First-principles data

Q: What does MACE-MPA-0 (machine-learned potential) give for As1 Br5 K2 (#5)?
A: The formation enthalpy is -1.3 eV atom⁻¹.

Q: What does PET-MAD-S 1.6+D3(BJ) (machine-learned potential) give for Ag2CdGeSe2S2 (C2)?
A: The isotropic aggregate V_S is 1.543 km s⁻¹ and the θ_D from elastic constants is 179.8 K.

Task: estimate the HSE06 hybrid DFT result for Cs2 Hg1 Se4 Sn1 (#82).
Answer: lowest zone-centre optic mode frequency (negative when imaginary) 16.13 cm⁻¹

Q: What does HSE06 hybrid DFT give for La1 Ni1 Ti2 (#123)?
A: The lowest zone-centre optic mode frequency (negative when imaginary) is -30.83 cm⁻¹.

Task: estimate the BEEF-vdW result for C2 Si1 Ti1 (#115).
Answer: volume per atom 12 Å³/atom

Task: estimate the DFT (PBEsol) result for Al1 La1 O6 W1 (#149).
Answer: formation enthalpy -2.9 eV atom⁻¹

Task: estimate the DFT (PBEsol) result for Au2 Pd1 Sn4 (#166).
Answer: volume per atom 23 Å³/atom

Task: estimate the HSE06 hybrid DFT result for Cs2 Hg1 Se1 (#225).
Answer: calculated band-gap energy 2.4 eV

Task: estimate the r2SCAN meta-GGA result for Ca1 N1 Ni1 P1 (#129).
Answer: unit-cell parameter a 3.635 angstrom, cell parameter along the c axis 8.132 angstrom, ρ_calc 4.443 g cm⁻³ and mean nearest-neighbor separation 1.967 angstrom

Q: What does PET-MAD-S 1.6 (machine-learned potential) give for chalcopyrite ZnSiN2?
A: The volume per atom is 10 Å³/atom.

Q: What does r²SCAN+D3(BJ) give for S1 Se1 Zr1 (#156)?
A: The volume per atom is 24 Å³/atom.

Q: What does GLLB-SC give for Cd1 Te1 (at 2 GPa)?
A: The calculated min. direct gap is 1.508 eV.
Measurements on Cd1 Te1 (F-43m) at ambient pressure find a band gap of 1.56 eV (0 K).

Q: What does HSE06 hybrid DFT give for Hf6ZrTiPd4 (I4mm)?
A: The volume per atom is 19 Å³/atom.

Task: estimate the r²SCAN+D3(BJ) result for PtNO2F6 (Cmmm).
Answer: volume per atom 13 Å³/atom

Q: What does RPA@PBEsol give for Ru1 Si2 (#225) (remark: doubtful: it includes the strain energy of another functional's geometry)?
A: The formation enthalpy is -0.1 eV atom⁻¹.
Measurements on Ru1 Si2 (phase not stated) find a formation enthalpy of -16 kcal/mol (298 K).

Q: What does rev-vdW-DF2 give for Br4 Cl1 I1 Ti2 (#6) (on the lattice of Zr2IClBr4)?
A: The calculated band-gap energy is 0.3 eV.

Q: What does HSE06 hybrid DFT give for Ag2CO3 (P21/m) (at 2.5 GPa) (remark: without LO-TO splitting)?
A: The highest Γ-point phonon frequency is 1578 cm⁻¹.

Q: What does DFT (PBEsol) give for Cd3SnS3Se (R3m)?
A: The D(E) averaged from about 0.2 eV below to about 0.2 eV above E_F is 0.101 states/eV per atom.

Task: estimate the B3LYP result for Cd3 Hg1 S4 (#215).
Answer: calculated band-gap energy 1.9 eV

Task: estimate the r2SCAN meta-GGA result for Ag4 Ga2 Sc1 Zr1 (#187).
Answer: calculated band-gap energy 0.0 eV

Task: estimate the HSE06 hybrid DFT result for Ba3 Na3 P2 Sb1 (#189).
Answer: calculated band-gap energy 1.6 eV

Q: What does HLE16 give for F1 Na3 Te1 (#221) (at 6 GPa)?
A: The average electronic part of the relative permittivity is 3.285, the mean long-wavelength refractive index is 1.813 and the linear birefringence (e-ray index minus o-ray index) is 0.000.

Q: What does DFT-LDA give for Al2 As1 B1 P2 (#119)?
A: The calculated band-gap energy is 0.6 eV.

Q: What does DFT (PBEsol) give for Rh2 Sn1 Y1 (#139)?
A: The D(E) averaged from about 0.2 eV below to about 0.2 eV above E_F is 0.384 states/eV per atom, the Fermi-surface average of v_F is 5.549 10⁵ m/s, the Voigt–Reuss–Hill shear modulus is 55.52 GPa, the Young's modulus (Voigt–Reuss–Hill average) is 148.7 GPa, the elastic modulus C11 is 208.4 GPa and the elastic modulus C12 is 114.9 GPa.